## YTa₇O₁₉ (P6̄c2)
HSE06 results
calculated band gap: 4.83 eV